Computed values

| compound | space group | theory | phonon energy below which half of the resistivity at 77 K lies [meV] |
|---|---|---|---|
| La3As2Te | P-3m1, no. 164 | PBEsol with spin–orbit coupling | 14 |
| ordered Hf0.25Ti0.75N | Pm-3m, no. 221 | DFT (r2SCAN) | 19 |
| L21 NdAu2In | - | DFT (r2SCAN) | 3.1 |
| LaIrP | I4_1md, no. 109 | PBEsol with spin–orbit coupling | 11 |